Relaxed structures from a DFT study of Al on Si's site next to interstitial O in SiC (P63mc)

They can include metastable forms and reference structures, such as a clean host or a free molecule. Learned potentials proposed many of the starting structures, and made any amorphous part.

A periodic cell (AlC200OSi199, net moment 1 μB), relaxed in DD-r2SCAN (15.1% exact exchange):
401
Lattice="15.3472 0 0 -7.6736 13.2911 0 0 0 20.0951" pbc="T T T"
Si 6.139 0.001 -0.001
Si 4.604 2.657 0.001
Si 7.673 2.657 0.001
Si -3.07 5.317 0
Si 0 5.317 0
Si 3.069 5.315 0
Si 6.139 5.314 0
Si 9.208 5.315 0
Si -4.603 7.976 -0.001
Si -1.535 7.976 0.002
Si 1.533 7.976 -0.001
Si -3.069 10.635 -0.001
Si -0.001 10.635 -0.001
C 0.006 0.012 1.867
C 3.071 0.005 1.881
C 6.139 0.004 1.884
C 9.206 0.005 1.881
C 12.271 0.012 1.867
C -1.535 2.666 1.877
C 1.537 2.665 1.88
C 4.605 2.662 1.885
C 7.673 2.662 1.885
C 10.74 2.665 1.88
C -3.07 5.321 1.884
C 0 5.321 1.884
C 3.07 5.32 1.883
C 6.139 5.318 1.883
C 9.207 5.32 1.883
C -4.603 7.979 1.882
C -1.535 7.978 1.885
C 1.533 7.979 1.882
C 4.603 7.978 1.877
C 7.674 7.978 1.877
C -6.136 10.639 1.875
C -3.069 10.637 1.883
C -0.001 10.637 1.883
C 3.066 10.639 1.875
C 6.139 10.643 1.871
Si 0.001 1.783 2.502
Si 3.069 1.777 2.511
Si 6.139 1.775 2.513
Si 9.208 1.777 2.511
Si 12.276 1.783 2.502
Si -1.535 4.437 2.51
Si 1.535 4.436 2.511
Si 4.604 4.434 2.513
Si 7.673 4.434 2.513
Si 10.742 4.436 2.511
Si -3.07 7.093 2.513
Si 0 7.093 2.513
Si 3.067 7.092 2.504
Si 6.139 7.091 2.501
Si 9.21 7.092 2.504
Si -4.603 9.751 2.508
Si -1.535 9.751 2.512
Si 1.533 9.751 2.508
Si 4.6 9.754 2.492
Si 7.677 9.754 2.492
Si -6.139 12.412 2.503
Si -3.07 12.409 2.511
Si 0 12.409 2.511
Si 3.069 12.412 2.503
Si 6.139 12.43 2.477
C 6.139 12.455 4.347
C 0.002 1.793 4.389
C 3.069 1.779 4.401
C 6.139 1.777 4.404
C 9.208 1.779 4.401
C 12.275 1.793 4.389
C -1.535 4.443 4.4
C 1.537 4.442 4.401
C 4.605 4.437 4.405
C 7.672 4.437 4.405
C 10.741 4.442 4.401
C -3.071 7.097 4.403
C 0.001 7.097 4.403
C 3.065 7.094 4.394
C 6.139 7.093 4.392
C 9.212 7.094 4.394
C -4.603 9.753 4.396
C -1.535 9.753 4.401
C 1.533 9.753 4.396
C 4.603 9.76 4.377
C 7.674 9.76 4.377
C -6.14 12.414 4.394
C -3.07 12.41 4.401
C 0 12.41 4.401
C 3.07 12.414 4.394
Si 6.139 10.697 4.932
Si 0.001 0.025 5.002
Si 3.068 0.006 5.021
Si 6.139 0.004 5.023
Si 9.209 0.006 5.021
Si 12.276 0.025 5.002
Si -1.535 2.672 5.016
Si 1.536 2.671 5.019
Si 4.604 2.663 5.024
Si 7.673 2.663 5.024
Si 10.741 2.671 5.019
Si -3.071 5.325 5.023
Si 0.001 5.325 5.023
Si 3.07 5.324 5.023
Si 6.139 5.322 5.025
Si 9.207 5.324 5.023
Si -4.604 7.984 5.023
Si -1.535 7.982 5.024
Si 1.534 7.984 5.023
Si 4.596 7.98 4.987
Si 7.682 7.98 4.987
Si -6.137 10.64 5.011
Si -3.07 10.638 5.022
Si 0 10.638 5.022
Si 3.067 10.64 5.011
C 6.139 10.742 6.77
C 0.004 0.036 6.88
C 3.068 0.005 6.905
C 6.139 0.002 6.907
C 9.209 0.005 6.905
C 12.273 0.036 6.88
C -1.535 2.675 6.9
C 1.538 2.675 6.901
C 4.604 2.663 6.909
C 7.673 2.663 6.909
C 10.739 2.675 6.901
C -3.071 5.326 6.907
C 0.001 5.326 6.907
C 3.075 5.33 6.908
C 6.139 5.323 6.917
C 9.203 5.33 6.908
C -1.535 7.98 6.909
C 1.543 7.982 6.911
C 4.613 7.99 6.887
C 7.664 7.99 6.887
C 10.734 7.982 6.911
C -6.136 10.637 6.894
C -3.07 10.636 6.905
C 0 10.636 6.905
C 3.066 10.637 6.894
Si 6.139 8.971 7.226
Si 1.538 0.904 7.53
Si 4.604 0.887 7.536
Si 7.674 0.887 7.536
Si 10.74 0.904 7.53
Si 13.812 0.903 7.524
Si 6.139 3.544 7.54
Si 0.001 3.554 7.534
Si 3.071 3.552 7.537
Si 9.207 3.552 7.537
Si 12.277 3.554 7.534
Si -1.535 6.208 7.537
Si 1.536 6.209 7.539
Si 4.609 6.21 7.545
Si 7.668 6.21 7.545
Si 10.741 6.209 7.539
Si -3.072 8.865 7.537
Si 0.002 8.865 7.537
Si 3.08 8.872 7.538
Si 9.197 8.872 7.538
Si -4.603 11.522 7.536
Si -1.535 11.52 7.536
Si 1.533 11.522 7.536
Si 4.585 11.563 7.505
Si 7.693 11.563 7.505
O 6.139 9.438 8.82
C 1.549 0.911 9.42
C 4.605 0.879 9.426
C 7.672 0.879 9.426
C 10.728 0.911 9.42
C 13.812 0.895 9.416
C 0 3.548 9.425
C 3.065 3.529 9.427
C 6.139 3.527 9.43
C 9.212 3.529 9.427
C 12.277 3.548 9.425
C 4.576 6.138 9.44
C 7.701 6.138 9.44
C -1.535 6.203 9.428
C 1.533 6.198 9.431
C 10.745 6.198 9.431
C -3.071 8.858 9.428
C 0.001 8.858 9.428
C 3.087 8.851 9.437
C 9.19 8.851 9.437
C -4.591 11.51 9.425
C -1.535 11.513 9.426
C 1.521 11.51 9.425
C 4.506 11.602 9.366
C 7.772 11.602 9.366
C 6.139 8.466 9.779
Si 0.023 0.023 10.029
Si 12.254 0.023 10.029
Si 4.601 2.646 10.049
Si 7.676 2.646 10.049
Si -1.535 2.659 10.044
Si 1.534 2.659 10.048
Si 10.743 2.659 10.048
Si -1.535 7.972 10.05
Si -6.145 10.649 10.038
Si -3.067 10.631 10.049
Si -0.003 10.631 10.049
Si 3.075 10.649 10.038
Al 6.139 10.835 10.032
Si -4.605 13.287 10.043
Si -1.535 13.284 10.047
Si 1.535 13.287 10.043
Si -3.066 5.314 10.05
Si -0.004 5.314 10.05
Si 3.045 5.278 10.058
Si 6.139 5.286 10.061
Si 9.232 5.278 10.058
Si -4.599 7.97 10.055
Si 1.529 7.97 10.055
Si 4.484 7.843 10.174
Si 7.794 7.843 10.174
C 1.53 2.648 11.933
C 4.602 2.647 11.934
C 7.675 2.647 11.934
C 10.747 2.648 11.933
C 13.812 2.651 11.93
C -0.002 5.309 11.935
C 3.058 5.297 11.945
C 6.139 5.299 11.944
C 9.22 5.297 11.945
C 12.28 5.309 11.935
C -1.535 7.969 11.934
C 1.531 7.963 11.941
C 10.746 7.963 11.941
C -3.07 10.625 11.933
C 0 10.625 11.933
C 3.073 10.622 11.929
C 9.204 10.622 11.929
C -4.607 13.282 11.929
C -1.535 13.283 11.931
C 1.537 13.282 11.929
C 4.606 13.281 11.924
C 7.671 13.281 11.924
C 4.567 7.924 12.021
C 7.711 7.924 12.021
C 6.139 10.593 11.984
Si -0.004 1.758 12.558
Si 3.065 1.761 12.56
Si 6.139 1.762 12.561
Si 9.212 1.761 12.56
Si 12.281 1.758 12.558
Si -1.535 4.421 12.562
Si 1.526 4.414 12.569
Si 4.598 4.415 12.569
Si 7.679 4.415 12.569
Si 10.751 4.414 12.569
Si -3.065 7.081 12.565
Si -0.005 7.081 12.565
Si 3.039 7.057 12.612
Si 6.139 7.059 12.601
Si 9.238 7.057 12.612
Si -4.606 9.74 12.561
Si -1.535 9.741 12.562
Si 1.536 9.74 12.561
Si 4.603 9.73 12.575
Si 7.675 9.73 12.575
Si -6.144 12.395 12.556
Si -3.071 12.398 12.559
Si 0.001 12.398 12.559
Si 3.074 12.395 12.556
Si 6.139 12.381 12.561
C -0.002 1.763 14.449
C 12.279 1.763 14.449
C -6.14 12.396 14.449
C -3.07 12.399 14.449
C 0 12.399 14.449
C 3.07 12.396 14.449
C 3.068 1.764 14.45
C 6.139 1.765 14.451
C 9.21 1.764 14.45
C -1.535 4.423 14.452
C 1.53 4.42 14.457
C 4.601 4.422 14.459
C 7.676 4.422 14.459
C 10.747 4.42 14.457
C -3.067 7.082 14.455
C -0.003 7.082 14.455
C 3.053 7.07 14.486
C 6.139 7.075 14.479
C 9.224 7.07 14.486
C -4.604 9.738 14.453
C -1.535 9.741 14.452
C 1.534 9.738 14.453
C 4.597 9.732 14.466
C 7.68 9.732 14.466
C 6.139 12.398 14.454
Si 1.532 2.648 15.072
Si 4.603 2.649 15.074
Si 7.675 2.649 15.074
Si 10.746 2.648 15.072
Si 13.812 2.65 15.07
Si -0.003 5.309 15.075
Si 3.063 5.301 15.087
Si 6.139 5.303 15.085
Si 9.214 5.301 15.087
Si 12.28 5.309 15.075
Si -4.596 7.969 15.085
Si -1.535 7.97 15.075
Si 1.526 7.969 15.085
Si 4.597 7.964 15.086
Si 7.68 7.964 15.086
Si -3.07 10.627 15.071
Si 0 10.627 15.071
Si 3.068 10.625 15.075
Si 6.139 10.621 15.071
Si 9.209 10.625 15.075
Si -4.606 13.283 15.069
Si -1.535 13.284 15.07
Si 1.536 13.283 15.069
Si 4.605 13.283 15.07
Si 7.672 13.283 15.07
C 1.534 2.653 16.956
C 4.604 2.652 16.957
C 7.674 2.652 16.957
C 10.743 2.653 16.956
C 13.812 2.655 16.954
C -3.069 5.313 16.958
C -0.001 5.313 16.958
C 3.068 5.308 16.966
C 6.139 5.308 16.965
C 9.209 5.308 16.966
C -4.6 7.972 16.965
C -1.535 7.972 16.959
C 1.53 7.972 16.965
C 4.602 7.968 16.966
C 7.675 7.968 16.966
C -6.137 10.629 16.958
C -3.069 10.63 16.956
C -0.001 10.63 16.956
C 3.067 10.629 16.958
C 6.139 10.628 16.956
C -4.604 13.287 16.953
C -1.535 13.287 16.955
C 1.534 13.287 16.953
C 4.603 13.287 16.954
C 7.674 13.287 16.954
Si 1.535 0.882 17.581
Si 4.604 0.881 17.583
Si 7.673 0.881 17.583
Si 10.742 0.882 17.581
Si 13.812 0.883 17.579
Si 0 3.541 17.583
Si 3.069 3.537 17.588
Si 6.139 3.537 17.587
Si 9.208 3.537 17.588
Si 12.278 3.541 17.583
Si -1.535 6.2 17.586
Si 1.533 6.199 17.588
Si 4.603 6.196 17.59
Si 7.674 6.196 17.59
Si 10.744 6.199 17.588
Si -3.068 8.86 17.588
Si -0.002 8.86 17.588
Si 3.067 8.858 17.587
Si 6.139 8.857 17.585
Si 9.21 8.858 17.587
Si -4.603 11.516 17.583
Si -1.535 11.516 17.583
Si 1.533 11.516 17.583
Si 4.604 11.515 17.58
Si 7.674 11.515 17.58
C 1.538 0.888 19.469
C 4.605 0.886 19.473
C 7.672 0.886 19.473
C 10.739 0.888 19.469
C 13.812 0.888 19.468
C 0.001 3.545 19.473
C 3.071 3.543 19.476
C 6.139 3.542 19.476
C 9.207 3.543 19.476
C 12.277 3.545 19.473
C -1.535 6.203 19.476
C 1.534 6.202 19.477
C 4.604 6.201 19.477
C 7.673 6.201 19.477
C 10.743 6.202 19.477
C -3.068 8.862 19.477
C -0.002 8.862 19.477
C 3.068 8.861 19.475
C 6.139 8.861 19.473
C 9.209 8.861 19.475
C -4.602 11.52 19.472
C -1.535 11.52 19.473
C 1.532 11.52 19.472
C 4.602 11.521 19.469
C 7.675 11.521 19.469
Si 0.003 0.004 20.083
Si 3.07 0.002 20.092
Si 9.207 0.002 20.092
Si 12.274 0.004 20.083
Si -1.535 2.66 20.09
Si 1.536 2.659 20.092
Si 10.741 2.659 20.092
Si 4.603 7.975 20.09
Si 7.674 7.975 20.09
Si -6.137 10.636 20.089
Si 3.067 10.636 20.089
Si 6.139 10.636 20.085

A periodic cell (AlC200OSi199, charge -1), relaxed in DD-r2SCAN (15.1% exact exchange):
401
Lattice="15.3472 0 0 -7.6736 13.2911 0 0 0 20.0951" pbc="T T T"
Si -0.001 0.003 0
Si 3.069 0.003 0
Si 6.14 0.003 0
Si 9.209 0.002 0.001
Si 12.276 0.002 0.001
Si -1.537 2.661 0
Si 1.534 2.66 0
Si 4.604 2.66 0
Si 7.675 2.661 0
Si 10.743 2.662 0
Si 3.069 5.317 -0.001
Si 1.535 7.975 0
Si 4.604 7.975 0
Si 0.001 10.635 -0.001
Si 3.069 10.633 0.001
Si 6.137 10.635 -0.001
C -0.002 0.006 1.883
C 3.069 0.006 1.884
C 6.14 0.006 1.883
C 9.21 0.003 1.885
C 12.276 0.003 1.885
C -1.538 2.663 1.885
C 1.534 2.663 1.883
C 4.605 2.663 1.883
C 7.676 2.663 1.885
C 10.743 2.67 1.887
C -3.066 5.331 1.871
C -0.001 5.321 1.881
C 3.069 5.319 1.883
C 6.139 5.321 1.881
C 9.204 5.331 1.871
C -4.604 7.988 1.871
C -1.532 7.984 1.876
C 1.535 7.977 1.884
C 4.603 7.977 1.884
C 7.67 7.984 1.876
C -6.14 10.642 1.88
C -3.069 10.642 1.88
C 0.002 10.638 1.883
C 3.069 10.634 1.885
C 6.136 10.638 1.883
Si -0.002 1.778 2.513
Si 3.069 1.778 2.513
Si 6.14 1.778 2.513
Si 9.21 1.775 2.516
Si 12.276 1.775 2.516
Si -1.537 4.438 2.509
Si 1.533 4.435 2.513
Si 4.605 4.435 2.513
Si 7.676 4.438 2.509
Si 10.743 4.456 2.495
Si -3.069 7.106 2.499
Si -0.001 7.094 2.511
Si 3.069 7.091 2.514
Si 6.14 7.094 2.511
Si 9.207 7.106 2.499
Si 1.535 9.749 2.514
Si 4.604 9.749 2.514
Si -4.604 9.759 2.507
Si -1.535 9.755 2.508
Si 7.673 9.755 2.508
Si -6.141 12.414 2.513
Si -3.068 12.414 2.513
Si 0.001 12.41 2.514
Si 3.069 12.405 2.515
Si 6.137 12.41 2.514
C -0.005 1.78 4.4
C 3.069 1.781 4.401
C 6.143 1.78 4.4
C 9.216 1.773 4.411
C 12.27 1.773 4.411
C -1.541 4.442 4.397
C 1.532 4.436 4.402
C 4.606 4.436 4.402
C 7.679 4.442 4.397
C 10.743 4.486 4.372
C -3.068 7.124 4.381
C -0.003 7.095 4.4
C 3.069 7.091 4.404
C 6.141 7.095 4.4
C 9.207 7.124 4.381
C 1.533 9.747 4.405
C 4.605 9.747 4.405
C -4.604 9.77 4.395
C -1.536 9.761 4.394
C 7.674 9.761 4.394
C -6.142 12.419 4.403
C -3.067 12.419 4.403
C 0.003 12.411 4.402
C 3.069 12.397 4.403
C 6.135 12.411 4.402
Si -0.007 0.01 5.029
Si 3.069 0.01 5.025
Si 6.145 0.01 5.029
Si 1.531 2.663 5.024
Si 4.607 2.663 5.024
Si 7.68 2.666 5.024
Si 10.743 2.717 4.974
Si 13.805 2.666 5.024
Si -0.004 5.322 5.025
Si 3.069 5.318 5.025
Si 6.142 5.322 5.025
Si -3.063 5.363 5.006
Si 9.202 5.363 5.006
Si -4.604 8.002 5.014
Si -1.534 7.994 5.019
Si 1.533 7.974 5.027
Si 4.606 7.974 5.027
Si 7.672 7.994 5.019
Si -6.14 10.648 5.022
Si -3.069 10.648 5.022
Si -0.002 10.636 5.022
Si 3.069 10.626 5.033
Si 6.141 10.636 5.022
Si 1.544 13.282 5.033
Si 4.594 13.282 5.033
C 10.743 3.088 6.788
C 3.069 0.01 6.908
C 6.154 0.011 6.912
C 15.332 0.011 6.912
C 1.531 2.66 6.905
C 4.608 2.66 6.905
C 7.694 2.666 6.897
C 13.792 2.666 6.897
C -0.002 5.321 6.907
C 3.069 5.313 6.907
C 6.141 5.321 6.907
C -3.03 5.45 6.873
C 9.169 5.45 6.873
C -4.604 8.019 6.897
C -1.526 8.01 6.899
C 1.532 7.966 6.91
C 4.607 7.966 6.91
C 7.664 8.01 6.899
C -0.018 10.611 6.902
C 3.069 10.604 6.92
C 6.156 10.611 6.902
C -6.14 10.652 6.905
C -3.069 10.652 6.905
C 1.515 13.203 6.91
C 4.623 13.203 6.91
Si 1.527 0.89 7.538
Si 4.611 0.89 7.538
Si -0.007 3.543 7.539
Si 3.069 3.541 7.538
Si 6.146 3.543 7.539
Si 9.141 3.72 7.509
Si 12.345 3.72 7.509
Si 1.534 6.194 7.539
Si 4.604 6.194 7.539
Si -1.514 6.258 7.536
Si 7.652 6.258 7.536
Si 10.743 6.256 7.525
Si 3.069 8.837 7.544
Si -3.066 8.883 7.534
Si -0.002 8.858 7.54
Si 6.141 8.857 7.54
Si 9.204 8.883 7.534
Si -4.604 11.53 7.536
Si -1.533 11.526 7.54
Si 7.671 11.526 7.54
Si 7.706 0.886 7.555
Si 13.779 0.886 7.555
Si 1.502 11.448 7.551
Si 4.637 11.448 7.551
Si 10.743 0.46 7.727
O 10.744 2.05 7.732
C 1.532 0.88 9.428
C 4.606 0.88 9.428
C 7.693 0.869 9.441
C 13.793 0.869 9.441
C 0.012 3.534 9.425
C 3.069 3.535 9.426
C 6.126 3.534 9.425
C 9.131 3.605 9.356
C 12.355 3.605 9.356
C -1.528 6.219 9.424
C 1.535 6.19 9.427
C 4.603 6.19 9.427
C 7.666 6.219 9.424
C 10.743 6.212 9.414
C -0.008 8.839 9.43
C 3.069 8.833 9.432
C 6.146 8.839 9.43
C -3.069 8.864 9.425
C 9.208 8.864 9.425
C 1.502 11.442 9.44
C 4.637 11.442 9.44
C -4.604 11.519 9.427
C -1.536 11.512 9.43
C 7.674 11.512 9.43
C 10.743 0.568 9.547
Al 10.743 2.562 9.883
Si 1.534 2.654 10.046
Si 4.604 2.654 10.046
Si 7.691 2.668 10.026
Si 13.794 2.668 10.026
Si -3.065 5.309 10.031
Si -0.006 5.309 10.042
Si 3.069 5.306 10.047
Si 6.144 5.309 10.042
Si 9.203 5.308 10.03
Si 1.531 7.958 10.05
Si 4.608 7.958 10.05
Si 10.743 7.972 10.042
Si -6.137 10.632 10.049
Si -3.071 10.632 10.049
Si -4.604 13.289 10.047
Si -1.527 13.288 10.05
Si 7.665 13.288 10.05
Si -1.539 7.968 10.051
Si 7.677 7.968 10.051
Si -0.018 10.596 10.059
Si 3.069 10.602 10.054
Si 6.157 10.596 10.059
Si 1.512 13.197 10.112
Si 4.626 13.197 10.112
C 1.534 2.651 11.932
C 4.605 2.651 11.932
C 7.68 2.65 11.922
C 13.806 2.65 11.922
C -0.003 5.308 11.93
C 3.069 5.308 11.932
C 6.141 5.308 11.93
C 9.211 5.308 11.923
C 12.274 5.308 11.923
C -1.54 7.966 11.936
C 1.532 7.964 11.935
C 4.606 7.964 11.935
C 7.678 7.966 11.936
C 10.743 7.97 11.929
C -3.071 10.628 11.934
C -0.01 10.616 11.945
C 3.069 10.617 11.94
C 6.149 10.616 11.945
C 9.21 10.628 11.934
C -4.604 13.286 11.933
C -1.536 13.282 11.936
C 7.675 13.282 11.936
C 10.743 2.629 11.951
C 1.513 13.257 11.98
C 4.625 13.257 11.98
Si -1.544 4.419 12.55
Si 7.682 4.419 12.55
Si 10.743 4.387 12.534
Si -0.01 1.768 12.553
Si 3.069 1.768 12.559
Si 6.148 1.768 12.553
Si 9.226 1.766 12.551
Si 12.26 1.766 12.551
Si 1.531 4.423 12.556
Si 4.607 4.423 12.556
Si -3.074 7.072 12.555
Si -0.005 7.078 12.558
Si 3.069 7.079 12.559
Si 6.143 7.078 12.558
Si 9.213 7.072 12.555
Si -4.604 9.739 12.559
Si -1.541 9.734 12.567
Si 1.531 9.736 12.564
Si 4.607 9.736 12.564
Si 7.68 9.734 12.566
Si -6.138 12.401 12.56
Si -3.071 12.401 12.56
Si -0.012 12.388 12.584
Si 3.069 12.39 12.576
Si 6.15 12.388 12.584
C -0.001 1.766 14.449
C 6.139 1.766 14.449
C -1.537 4.423 14.447
C 1.534 4.425 14.449
C 4.604 4.425 14.449
C 7.675 4.423 14.447
C 10.743 4.425 14.445
C -3.071 7.082 14.448
C 9.21 7.082 14.448
C 3.069 1.768 14.451
C 9.202 1.76 14.457
C 12.284 1.76 14.457
C -0.002 7.082 14.451
C 3.069 7.082 14.451
C 6.14 7.082 14.451
C -4.604 9.742 14.451
C -1.539 9.739 14.456
C 1.533 9.739 14.456
C 4.606 9.739 14.456
C 7.677 9.739 14.456
C -6.137 12.401 14.453
C -3.071 12.401 14.453
C -0.01 12.392 14.469
C 3.069 12.394 14.466
C 6.148 12.392 14.469
Si 10.743 2.65 15.059
Si 1.532 2.653 15.068
Si 4.606 2.653 15.068
Si 7.677 2.65 15.068
Si 13.809 2.65 15.068
Si -0.004 5.309 15.066
Si 3.069 5.31 15.068
Si 6.142 5.309 15.066
Si 9.213 5.307 15.063
Si 12.272 5.307 15.063
Si -1.538 7.966 15.069
Si 1.533 7.967 15.071
Si 4.605 7.967 15.071
Si 7.677 7.966 15.069
Si 10.743 7.968 15.067
Si -6.138 10.628 15.071
Si -3.071 10.628 15.071
Si -0.004 10.624 15.078
Si 3.069 10.626 15.076
Si 6.142 10.624 15.078
Si -7.671 13.287 15.075
Si -4.604 13.288 15.071
Si -1.538 13.287 15.075
Si 1.531 13.285 15.074
Si 4.607 13.285 15.074
C 0.001 -0.001 16.96
C 3.069 -0.001 16.957
C 6.137 -0.001 16.96
C -1.534 2.656 16.957
C 1.534 2.656 16.955
C 4.604 2.656 16.955
C 7.672 2.656 16.957
C 10.743 2.655 16.953
C 0 5.313 16.953
C 3.069 5.313 16.954
C 6.139 5.313 16.953
C 9.208 5.314 16.952
C 12.278 5.314 16.952
C -4.604 7.973 16.953
C -1.535 7.972 16.954
C 1.534 7.97 16.956
C 4.604 7.97 16.956
C 7.673 7.972 16.954
C -6.139 10.632 16.956
C -3.07 10.632 16.956
C -0.001 10.628 16.961
C 3.069 10.627 16.961
C 6.139 10.628 16.961
C 1.534 13.287 16.961
C 4.604 13.287 16.961
Si 1.535 0.886 17.585
Si 4.604 0.886 17.585
Si 7.674 0.885 17.585
Si 10.743 0.885 17.583
Si 13.811 0.885 17.585
Si -0.002 3.542 17.582
Si 3.069 3.542 17.582
Si 6.14 3.542 17.582
Si 9.21 3.542 17.58
Si 12.276 3.542 17.58
Si -1.536 6.199 17.579
Si 1.534 6.199 17.582
Si 4.604 6.199 17.582
Si 7.674 6.199 17.579
Si 10.743 6.2 17.577
Si -3.07 8.859 17.58
Si 0 8.857 17.584
Si 3.069 8.857 17.585
Si 6.138 8.857 17.584
Si 9.208 8.859 17.58
Si -4.604 11.519 17.583
Si -1.535 11.518 17.584
Si 1.535 11.516 17.586
Si 4.603 11.516 17.586
Si 7.673 11.518 17.584
C 1.534 0.888 19.475
C 4.604 0.888 19.475
C 7.674 0.888 19.476
C 10.743 0.889 19.476
C 13.811 0.888 19.476
C -0.001 3.545 19.474
C 3.069 3.545 19.473
C 6.139 3.545 19.474
C 9.208 3.547 19.472
C 12.277 3.547 19.472
C -1.533 6.205 19.469
C 1.535 6.203 19.473
C 4.603 6.203 19.473
C 7.671 6.205 19.469
C 10.743 6.207 19.468
C -3.068 8.865 19.47
C 0.002 8.862 19.473
C 3.069 8.86 19.475
C 6.136 8.862 19.473
C 9.207 8.864 19.47
C -4.604 11.522 19.473
C -1.534 11.521 19.474
C 1.536 11.52 19.477
C 4.603 11.52 19.477
C 7.672 11.521 19.474
Si -3.068 5.322 20.086
Si -0.001 5.318 20.093
Si 6.139 5.318 20.093
Si 9.206 5.322 20.086
Si -4.604 7.98 20.086
Si -1.533 7.978 20.089
Si 7.671 7.978 20.089
Si -6.14 10.637 20.092
Si -3.069 10.637 20.092
